Calculated properties

r2SCAN+rVV10 run on scheelite-type PbWO4 (space group I41/a) finished: cohesive energy = 5.92 eV per atom
r2SCAN meta-GGA run on AuSe (space group C2/m) finished: cohesive energy = 3.09 eV per atom
r2SCAN meta-GGA run on CsLu7Se11 (space group Cmce) finished: cohesive energy = 5.17 eV per atom
RPA run on tetragonal LuAg2 (space group I4/mmm), on the r2SCAN structure finished: cohesive energy = 3.46 eV per atom
r2SCAN+rVV10 run on orthorhombic AgVO2(IO3)2 (space group Pccn) finished: cohesive energy = 3.79 eV per atom
r2SCAN+rVV10 run on tetragonal iron telluride (space group P4/nmm) finished: cohesive energy = 3.82 eV per atom; vs experiment: cohesive energy 650 kJ/mol (heats of formation)
diffusion Monte Carlo run on beta-potassium borohydride, on the r2SCAN structure finished: cohesive energy = 3.21 eV per atom
r2SCAN meta-GGA run on zinc-blende GaSb (space group F-43m) finished: cohesive energy = 2.93 eV per atom; vs experiment: cohesive energy 139 kcal/mol, or 3.01 eV per atom (four-coordinate structure)
r2SCAN meta-GGA run on trigonal Cr2N (dichromium nitride) (space group P-31m) finished: cohesive energy = 4.35 eV per atom; vs experiment: cohesive energy 4.78 eV per atom (hexagonal, atomization enthalpy at 298 K, thermochemical cycle)
RPA run on magnesite (MgCO3) (space group R-3c), on the r2SCAN structure finished: cohesive energy = 5.41 eV per atom; vs experiment: cohesive energy 2707.7 kJ/mol (298.15 K, atomisation enthalpy at 298 K)
r2SCAN meta-GGA run on beta-NaFeO2-type lithium thiogallate finished: cohesive energy = 3.77 eV per atom
r2SCAN meta-GGA run on D019 YAl3 (space group P63/mmc) finished: cohesive energy = 4.20 eV per atom
r2SCAN meta-GGA run on CsCl-type RuGa finished: cohesive energy = 4.89 eV per atom
r2SCAN meta-GGA run on cubic CeIr2 (space group Fd-3m) finished: cohesive energy = 6.89 eV per atom
RPA run on polydymite (trinickel tetrasulfide), on the r2SCAN structure finished: cohesive energy = 3.78 eV per atom
r2SCAN meta-GGA run on La2Ti2O7 (space group P21) finished: cohesive energy = 7.01 eV per atom
r2SCAN meta-GGA run on Sr3Ga3TaSi2O14 (space group P321) finished: cohesive energy = 6.01 eV per atom
r2SCAN+rVV10 run on 1T-hafnium ditelluride (space group P-3m1) finished: cohesive energy = 4.88 eV per atom
r2SCAN+rVV10 run on α-bismuth triborate (space group C2) finished: cohesive energy = 6.19 eV per atom
RPA run on B32 lithium aluminide, on the r2SCAN structure finished: cohesive energy = 2.55 eV per atom
r2SCAN+rVV10 run on monoclinic Pb7O4(BO3)Br3 (space group C2/c) finished: cohesive energy = 4.39 eV per atom
r2SCAN meta-GGA run on orthorhombic SbF3 (antimony trifluoride) (space group Ama2) finished: cohesive energy = 3.78 eV per atom; vs experiment: cohesive energy 3.66 eV per atom (heats of formation)
r2SCAN+rVV10 run on GdC2 (space group I4/mmm) finished: cohesive energy = 6.90 eV per atom
r2SCAN meta-GGA run on monoclinic CuP2 (copper diphosphide) (space group P21/c) finished: cohesive energy = 3.73 eV per atom